Computed values

r2SCAN+rVV10 with HSE06 band edges gives a Li_Cd center in HgCdS2 (Pna21, No. 33) a (+/-) CTL above the VBM of 0.17 eV and a (+/-) CTL below the CBM of 1.16 eV.
HSE06 hybrid DFT gives a C_Bi center in CaMg2Bi2 (P-3m1, No. 164) a (0/-) CTL above the VBM of 0.01 eV and a (0/-) CTL below the CBM of 1.10 eV.
r2SCAN+rVV10 with HSE06 band edges gives Cd vacancy in Ag2CdGeTe3Se (Cm) a (0/-) CTL above the VBM of 0.13 eV, a (0/-) CTL below the CBM of 0.51 eV, a (-/2-) CTL above the VBM of 0.17 eV and a (-/2-) CTL below the CBM of 0.47 eV.
HSE06 hybrid DFT predicts that a Li_Mg center in BaMg5Bi4 (P-3m1, No. 164) (1b position, fractional coordinates 0, 0, 0.5) has a (0/-) CTL above the VBM of 0.00 eV and a (0/-) CTL below the CBM of 0.59 eV.
DD-RSH-CAM predicts that a K_In center in bixbyite In2O3 (Ia-3, No. 206) (Wyckoff position 8a (0, 0, 0)) has a (0/-) CTL above the VBM of 2.03 eV, a (0/-) CTL below the CBM of 1.66 eV, a (-/2-) CTL above the VBM of 2.31 eV and a (-/2-) CTL below the CBM of 1.39 eV.
HSE06 hybrid DFT predicts that an O_i center in YAP (YAlO3) (remark: further charges may be stable) has a (+/0) CTL above the VBM of 0.82 eV, a (+/0) CTL below the CBM of 6.61 eV, a (0/2-) CTL above the VBM of 3.89 eV and a (0/2-) CTL below the CBM of 3.54 eV.
r2SCAN+rVV10 with HSE06 band edges gives O on Sb's site in InAlSb2 (R3m) (site 3a at 0 0 0.62) a (+/-) CTL above the VBM of 0.24 eV and a (+/-) CTL below the CBM of 0.92 eV.
HSE06 hybrid DFT predicts that a Mo_V center in AgZnVO4 (I-4, No. 82) (remark: further charges may be stable) has a (+/0) CTL above the VBM of 3.03 eV and a (+/0) CTL below the CBM of 0.74 eV.
DD-RSH-CAM predicts that a Mn_Zn center in AgZnPO4 (P21, No. 4) (Wyckoff position 2a (0.06, 0.69, 0.67)) (remark: further charges may be stable) has a (2+/+) CTL above the VBM of 0.52 eV, a (2+/+) CTL below the CBM of 5.66 eV, a (+/0) CTL above the VBM of 1.54 eV and a (+/0) CTL below the CBM of 4.64 eV.
PBE0 gives a nearest-neighbor La_Zr–Sr_Hf pair in HfZrO4 (Pc, No. 7) (alloy in an ordered configuration) a (0/-) CTL above the VBM of 1.16 eV and a (-/3-) CTL above the VBM of 1.82 eV.
DD-RSH-CAM gives Se vacancy in CdZnSe2 (R3m) (site 3a at 0 0 0.62) a (2+/0) CTL above the VBM of 0.94 eV and a (2+/0) CTL below the CBM of 1.32 eV.
HSE06 hybrid DFT predicts that a Mg_Sc center in orthorhombic Sc2W3O12 has a (+/-) CTL above the VBM of 0.91 eV and a (+/-) CTL below the CBM of 4.83 eV.
r2SCAN+rVV10 with HSE06 band edges predicts that a Li_Ca center in CaAcAgTe3 (P21/m, No. 11) has a (0/-) CTL above the VBM of 0.04 eV and a (0/-) CTL below the CBM of 1.44 eV.
HSE06 hybrid DFT predicts that F on S's site in Er2HfS5 (Pnma) (site 8d at 0.1 0.04 0.66) (remark: 4f levels left out) has a (+/0) CTL above the VBM of 2.05 eV and a (+/0) CTL below the CBM of 0.03 eV.
r2SCAN+rVV10 with HSE06 band edges predicts that an As_Se center in HfSe3 (P21/m, No. 11) (site multiplicity 2, Wyckoff letter e, coordinates 0.61 0.25 0.83) has a (+/0) CTL above the VBM of 0.05 eV, a (+/0) CTL below the CBM of 0.90 eV, a (0/-) CTL above the VBM of 0.52 eV and a (0/-) CTL below the CBM of 0.43 eV.
r2SCAN+rVV10 with HSE06 band edges gives a Li_Cd center in HgCd2S3 (Cmc21, No. 36) a (+/-) CTL above the VBM of 0.20 eV and a (+/-) CTL below the CBM of 1.41 eV.
HSE06 hybrid DFT gives a Se_Zn center in CdZn4Se5 (I-4m2, No. 119) (site multiplicity 4, Wyckoff letter e, coordinates 0 0 0.2) (remark: further charges may be stable) a (2+/+) CTL above the VBM of 0.19 eV, a (2+/+) CTL below the CBM of 1.92 eV, a (+/0) CTL above the VBM of 0.53 eV, a (+/0) CTL below the CBM of 1.58 eV, a (0/2-) CTL above the VBM of 1.87 eV and a (0/2-) CTL below the CBM of 0.24 eV.
r2SCAN with HSE06 band edges gives a V_Ge center in Sr2GeO4 (Fddd, No. 70) (remark: further charges may be stable) a (3+/2+) CTL above the VBM of 0.47 eV, a (3+/2+) CTL below the CBM of 4.76 eV, a (2+/+) CTL above the VBM of 1.26 eV, a (2+/+) CTL below the CBM of 3.97 eV, a (+/0) CTL above the VBM of 2.30 eV and a (+/0) CTL below the CBM of 2.93 eV.
DD-RSH-CAM gives a H_i center in hexagonal BaAl2O4 (P63, No. 173) a (+/-) CTL above the VBM of 5.52 eV and a (+/-) CTL below the CBM of 2.52 eV.
DD-RSH-CAM predicts that a Fe_Sc center in SrCuScS3 (Cmcm, No. 63) has a (0/-) CTL above the VBM of 0.79 eV and a (0/-) CTL below the CBM of 1.60 eV.
r2SCAN with HSE06 band edges predicts that Ga vacancy in GaAl3As4 (P-43m) has a (0/-) CTL above the VBM of 0.57 eV, a (0/-) CTL below the CBM of 1.33 eV, a (-/2-) CTL above the VBM of 0.95 eV, a (-/2-) CTL below the CBM of 0.95 eV, a (2-/3-) CTL above the VBM of 1.23 eV and a (2-/3-) CTL below the CBM of 0.67 eV.
HSE06 hybrid DFT predicts that a Cs_K center in CsKZrS3 (C2/c, No. 15) has a (2+/0) CTL above the VBM of 0.74 eV and a (2+/0) CTL below the CBM of 2.26 eV.
HSE06 hybrid DFT predicts that Al on Si's site next to Ga on Si's site in alpha-quartz SiO2 (P3221) has a (0/-) CTL above the VBM of 1.20 eV, a (0/-) CTL below the CBM of 6.59 eV, a (-/2-) CTL above the VBM of 3.39 eV and a (-/2-) CTL below the CBM of 4.39 eV.
r2SCAN with HSE06 band edges predicts that a Eu_Y center in K-phase YSiO2N (C2/c, No. 15) (Wyckoff position 4a (0, 0, 0)) (remark: By its imaginary polar vibration the perfect crystal would distort at 0 K, and these numbers are for the undistorted form) has a (+/0) CTL above the VBM of 0.76 eV, a (+/0) CTL below the CBM of 5.01 eV, a (0/-) CTL above the VBM of 3.36 eV and a (0/-) CTL below the CBM of 2.41 eV.